Crystal & Symmetry & System & Functional & Remark & Result \\
\hline
amorphous ternary oxide containing gallium and zinc in a mole ratio of 1 to 1 & - & O atom (bonded to 2 Ga and 1 Zn at 1.81 to 1.95 Å), pristine structure from quench run 8 & LAK on r²SCAN geometries & such values missed their lab check; a learned potential made the glass & ¹⁷O quadrupolar coupling constant C_Q 5.31 MHz \\
H-covered Ge(001)-2×1 & - & reaction SiH2Cl2(g) + H* → SiH2Cl* + HCl(g) (exchange with a surface group; the molecule's Si atom gives one of its own H atoms to the leaving group, and takes the surface's) at a surface Sn atom next to Ge, 2.56 nm² cell & r²SCAN+rVV10 & not checked against measurements & activation barrier relative to the adsorbed state 1.54 eV; transition state energy with respect to the isolated reactants 1.27 eV; ΔE‡_rev (referenced to an intermediate) 1.39 eV; overall reaction barrier, maximum energy rise from any state to a subsequent state, including product desorption 1.54 eV \\
distorted cubic TaN(100) without adsorbates & - & Cl atom (in ClMoO2; bonded to Mo) of the adsorbed product of the step MoO2Cl2 → MoO2Cl* + Cl*, surface coverage 0.65 nm⁻² & RPBE ΔSCF on r²SCAN+rVV10 geometries & not checked against measurements; the thin slab distorts; the surface is metastable, as it has a lower form; the program warned about the relaxation's electronic state; the slab is probably too thin, so it may be 0.4 eV off; the product may have lower forms & ΔBE(Cl 2p3/2) vs. Cl bonded to Mo in MoO$_{2}$Cl$_{2}$(g) (adsorbate-free surface work function Φ added) -5.02 eV \\
SiH$_{2}$Cl$_{2}$* → SiH$_{2}$Cl* + Cl* on F-precovered, Si-terminated TaSi$_{2}$(10$\bar{1}$2) (15.7 F/nm²) & - & simulation cell of 1.53 nm² in the surface plane & RPBE//rev-vdW-DF2 & the layer has a lower arrangement that the search missed; the surface itself rearranges; counts from the reactant's rearranged layer; the top may be too high, as its layer is in a higher form than the reactant's; the search may have missed a lower arrangement of the layer; may include a further rebuilding of the surface & transition-state energy relative to the gas-phase reactant 3.93 eV \\
near-interface Ge2O≡Ge• center with added H in GeO$_{2}$/Ge(001) & - & depth in Ge = 0.8 Å, relative to interface 1 & HISS & one site in one model; shallow levels aren't counted; a lower structure may be missing & stable charge state throughout the Ge band gap 0.00 e \\
gas-phase dissociative ionization e⁻ + CoH(chd) → Co(chd) + H⁺ + 2 e⁻ & - & chd: 1,3-cyclohexadiene & CCSD(T)//ωB97X-D3(BJ) & not checked against measurements; spin-contaminated; a ground state's spin is unsure & thermochemical threshold E$_{th}$(0 K) 16.74 eV \\
monoclinic HfO$_{2}$ & #14 & niobium substitutional on hafnium complexed with a silicon substitutional on hafnium (Nb$_{\mathrm{Hf}}$–Si$_{\mathrm{Hf}}$), lowest-energy structure taken separately for each charge & DD-r²SCAN & its two charges lie on unlike sites or axes; not checked against measurements & (0/-1) acceptor level above the valence band 4.80 eV; pressure coefficient of the energy separation from the VBM up to the (0/-1) level -18 meV/GPa; pressure coefficient of the depth of the (0/-1) charge transition level below the conduction band edge 26 meV/GPa \\
TiSi$_{2}$ & #70 & one extra Mo atom, in a Ti site, the original Ti pushed off it & r2SCAN meta-GGA & - & partial charge on molybdenum from Bader analysis 0.10 e; μ(Mo) 0 μ_B; relaxation volume ΔV$_{rel}$ 21.2 Å3; minimum Mo-Si distance 2.50 Å; minimum Mo-Ti distance 2.52 Å \\
gas-phase ion-pair formation e⁻ + La(vinyl)3 → La(vinyl)2⁺ + C2H3⁻ + e⁻ & - & - & B2GP-PLYP-D3(BJ)//ωB97X-D3(BJ) & not checked against measurements & thermochemical threshold E$_{th}$(0 K) 7.56 eV \\
amorphous ternary oxide containing indium and zinc in a mole ratio of 5 to 1 & - & O atom (bonded to 3 In and 1 Zn; 3.84 Å from the defect) at two interstitial H from a split H2 (charge 0; as one H on metal and a hydroxyl; the metals nearest to either H are In at 1.8 Å, Zn at 2.3 Å, Zn at 2.4 Å, In at 2.8 Å and In at 2.8 Å) & LAK on r²SCAN geometries & such values missed their lab check; a learned potential made the glass; the sign means little, as η is near 1 & ¹⁷O quadrupolar coupling constant C_Q 4.02 MHz \\
a Ga dangling bond (backed by three N) near the interface of SiO2 on the polar faces of GaN & - & 0.7 Å into the GaN from interface 1, the Ga face, (0001), of GaN against SiO2, total charge 0, reaction: among the atoms of Ga• + H2S, a step that breaks Ga-O, Ga-O and S-H and forms Ga-H and Ga-S & HSE06 hybrid DFT & one path at one site in one model; not checked against measurements & E$_{FS}$ − E$_{IS}$ -1.13 eV \\
α-cristobalite SiO2(101) with 4.9 single silanols per nm² & - & reaction O-H* + SiH3Me → O-SiH2Me* + H2 (first ligand exchange), 1.63 nm² cell & HSE06-D3(BJ)//r²SCAN+rVV10 with a ωB97M-V cluster correction & not checked against measurements & energy change on reactant adsorption (adsorbed minus separated) -0.36 eV; overall reaction energy ΔE (isolated reactants → isolated products) -0.99 eV; reaction energy from isolated reactants to adsorbed products (before desorption) -1.05 eV; ΔE$_{des}$ (gaseous product) 0.05 eV \\
(0001) surface of β-Si$_{3}$N$_{4}$ terminated by NH$_{2}$ (6.0 nm⁻²) and NH (6.0 nm⁻²) & - & etch step (*N)2SnF2 + HF(g) + H2O(g) → (*N)SnF3···*NH + H2O(g) (HF adding across the Sn-N back bond, with H2O as the proton's relay; once the site has reacted with 1 HF; Sn in place of the reacting Si atom; the site also has a dative bond to *NH2), periodic slab with a lateral area of 1.50 nm² & HSE06-D3(BJ)//r²SCAN+rVV10 & r2SCAN+rVV10 missed its lab check on barriers; a proton is already shared or passed in the adsorbed state & activation barrier relative to the adsorbed reactants 0.78 eV \\
reaction Zr(cyclo[C(CH2)CHCHCHCH])(CH3O)(MeCp)(CH3)* → Zr(CH3O)(MeCp)(CH3)* + cyclo[C(CH2)CHCHCHCH]* on Si-terminated ZrSi2(021) (axes c < a < b) & - & - & RPBE//rev-vdW-DF2 & - & forward activation barrier from the adsorbed reactant 1.66 eV \\
the second transition state in the aqueous cleavage of the In-O bond of InCl2(H2O)-OIn(OH)2(H2O) (a cluster model of In2O3) by HF with H3O⁺ & - & 3 further explicit waters, etchant at 1 mol/L, its parts already together, a path on which the metal first binds the new group; at this point: In-O breaks & ωB97M-V/SMD//B3LYP-D4 & - & Wiberg index of the scissile In–O bond to the leaving group 0.06; IAO-derived charge of the indium center 1.37 e; partial charge on the leaving oxygen from intrinsic atomic orbital analysis -0.90 e \\
Al-for-Ge substitution in suspended single-layer GeSe with puckered (phosphorene-like) structure & - & - & rev-vdW-DF2 & not checked against measurements & formation energy when neutral (from fcc Al and diamond-structure Ge) -0.27 eV \\
Br/Mo(211) with 16.5 Br atoms nm⁻² adsorbed on the originally clean surface & - & removal of one surface atom as MoBr2(g), lateral cell area of 0.97 nm² & r²SCAN+rVV10 & not checked against measurements; a rebuilt layer, which a real surface needn't reach; an upper bound & lowest removal energy found among the sites, with any ligands supplied by the surface 3.80 eV \\
monoclinic P21/c Hf$_{0.5}$Zr$_{0.5}$O$_{2}$ co-doped with Sc (12.5%) and Mo (6.25%) on the cation sublattice & - & 0 GPa, Hf$_{13}$Zr$_{13}$Sc$_{4}$Mo$_{2}$O$_{64}$ quasirandom supercell, single configuration & r2SCAN meta-GGA & not checked against measurements & pseudocubic short-axis length 5.113 Å; second-longest pseudocubic lattice parameter 5.186 Å; longest edge of the pseudocubic cell 5.293 Å \\
Si-O hydrolysis of Si(OH)$_{3}$-OAl(OH)$_{2}$(H$_{2}$O)(aq) by H2O (Al silicate cluster) & - & in neat water with 3 additional explicit waters, associative route & ωB97M-V/SMD//B3LYP-D4 & this method missed its lab check; includes the metal's uptake of water; the metal may hold too few waters; forms with a further bridge, which can be much lower, were left out & G(product complex) − G(separated reactants) at 25 °C 1.7 kJ/mol \\
Zn at the Σ9 (114)[1-10] symmetric tilt grain boundary in fcc Ir & - & substituting for Ir, 3.19 solute atoms per nm² & r2SCAN meta-GGA & a lower structure may exist & minimum Zn-Ir distance 2.54 Å; nearest-neighbor Zn-Zn distance (shortest) 2.72 Å; QTAIM (Bader) atomic charge of the Zn solute 0.58 e; GB expansion along the plane normal, referenced to the clean GB -0.07 Å \\
gaseous SF3Br & - & name: bromotrifluorosulfur & binary-encounter-Bethe (BEB) theory on Hartree-Fock orbitals with an ωB97M-V threshold & not checked against measurements & Maxwellian electron-impact ionization rate coefficient at T$_{e}$ = 2 eV 7.6e-17 m³/s; Maxwellian electron-impact ionization rate coefficient at T$_{e}$ = 3 eV 8.4e-16 m³/s \\
hydrogen-terminated germanium (111) with one Ge-H bond per top-layer atom & - & etch step (*Ge)SiH2Cl + HF(g) → *GeH + SiH2ClF(g) (HF breaking the last Si-Ge back bond), periodic slab with a lateral area of 1.25 nm² & rev-vdW-DF2//r²SCAN+rVV10 & r2SCAN+rVV10 missed its lab check on barriers & activation barrier relative to the adsorbed reactants 1.44 eV; barrier height relative to the separated reactants 1.21 eV; reverse barrier height measured from the adsorbed product state 2.23 eV \\
the reaction CH2C(C)CH* → CH2CC* + CH* on Al-terminated D023-ZrAl3(110) & - & - & harmonic transition-state theory on optB88-vdW//rev-vdW-DF2 & the same calculation in rev-vdW-DF2 missed its lab check on barriers & log10 of the forward rate constant in s⁻¹ at 200 °C -1.5; log10 of the forward rate constant in s⁻¹ at 300 °C 1.3; log10 of the forward rate constant in s⁻¹ at 400 °C 3.2; log10(k$_{rev}$/s⁻¹) at 300 °C, per site at unit coverages 3.7 \\
initially bare TiN(100), then modified (N replaced by 2 O: 1.4 per nm²) & - & recoil ejection of TiO from the surface, kick along the outward normal to the group TiO as a whole with ligands that it shared with its neighbours, which has 4 Ti-N and 4 O-Ti bonds to the surface and whose Ti lies 2.24 Å below the highest atom, 0.71 nm² cell at 0 K & PBEsol on r²SCAN geometries & not checked against measurements & neutral TiO removal energy at frozen geometry 13.86 eV \\
gaseous PbCl3 & - & name: lead trichloride & binary-encounter-Bethe (BEB) theory on G0W0 levels//ωB97X-D3(BJ) & not checked against measurements; too low, as an outer core shell is left out & Maxwellian electron-impact ionization rate coefficient at T$_{e}$ = 2 eV 3.1e-16 m³/s; Maxwellian electron-impact ionization rate coefficient at T$_{e}$ = 3 eV 3e-15 m³/s; Maxwellian electron-impact ionization rate coefficient at T$_{e}$ = 5 eV 2.1e-14 m³/s; Maxwellian electron-impact ionization rate coefficient at T$_{e}$ = 10 eV 1.1e-13 m³/s \\
amorphous In-Ga oxide (In:Ga = 1:2) & - & O atom (bonded to 2 In and 1 Ga; 3.06 Å from the defect) at an O vacancy holding one H (charge +1; as H on metal; the missing O was bonded to 3 In and 1 Ga; nearest metals Ga at 1.9 Å, In at 2.1 Å, In at 2.3 Å, In at 2.7 Å and In at 3.6 Å) & LAK on r²SCAN geometries & such values missed their lab check; a learned potential made the glass & ¹⁷O quadrupolar coupling constant C_Q 5.44 MHz \\
2H-WSe2 & P63/mmc & Cl on Se's site next to Ta on W's site, 2H polytype, at the measured lattice, charge 0, Cs symmetry, atom: the defect's Cl, with 2 W and 1 Ta as neighbours & HSE06 hybrid DFT & - & largest wavenumber from the one-atom partial Hessian (rest of the lattice frozen) 289 cm-1 \\
pre-reactive complex in the gas-phase reaction of Ga(CH$_{3}$)$_{3}$ with CH$_{3}$C(O)OH forming Ga(CH$_{3}$C(O)O)(CH$_{3}$)$_{2}$ and CH$_{4}$ & - & singlet spin state & ωB97X-D3(BJ) & - & H–C distance (bond formed in the reaction) 2.05 Å; Mayer bond order of the new H–C bond made by the reaction 0.10 \\
pristine Ti(0001) & - & Cl atom (bonded to 3 Ti of the surface) of reacted SiMe3Cl (split into C3H7Si (on Ti), 2 × H (on Ti) and Cl (on Ti)), surface coverage 0.84 nm⁻² & r²SCAN on r²SCAN+rVV10 geometries & other products may be lower & Bader atomic charge q(Cl) in the electronic ground state -0.80 e; Bader charge of Cl with the core hole (hole charge included) -0.19 e; adsorbate Bader electron gain in the core-hole state (overstates charge transfer) 0.45 \\
β-Ga$_{2}$O$_{3}$ & - & chlorine substitutional on oxygen complexed with a lithium substitutional on gallium (Cl$_{\mathrm{O}}$–Li$_{\mathrm{Ga}}$), charge 0, spin 1/2, on the Ga site with 4 O at a mean 1.84 Å and the O site with 3 Ga at a mean 1.91 Å, about C1 symmetry, nucleus: Li with 3 O at 1.78 to 1.88 Å and 1 Cl at 2.27 Å, part of the defect, 1.88 Å from the atom with the most spin & PBEsol on HSE06 geometries & - & contact hyperfine coupling to the lithium-7 nucleus -2.70 MHz; lithium-7 axial hyperfine parameter (A∥ − a$_{iso}$)/2 2.06 MHz; Voronoi spin population of the atom -0.003 electrons \\
bare Ta(110) & - & surface Ta atom (bonded to H and 10 Ta; level with the adsorbate-free surface's top heavy atom; one of 2 alike) beside the adsorbed product of the step BH3 → BH2* + H*, coverage 0.81 per nm² & r²SCAN ΔSCF on r²SCAN+rVV10 geometries & its lab check passed, but had no case like this; the product may have lower forms & Ta 4f7/2 core-level binding energy (CLBE, Fermi-level reference, aligned to one measured peak) 21.89 eV; Ta 4f7/2 binding energy shift relative to the substrate peak 0.33 eV; ΔBE_initial(Ta 4f7/2) vs. substrate peak 0.41 eV; ΔBE_final(Ta 4f7/2) vs. substrate peak -0.08 eV \\
a single Co adatom on Cu(111) with Mo in a quarter of its top layer & - & - & r²SCAN+rVV10 & this method missed its lab check on metal adatoms; functionals disagree on its spin; the added element's arrangement is assumed & adsorption energy referenced to the isolated gas-phase atom (negative if bound) -3.447 eV \\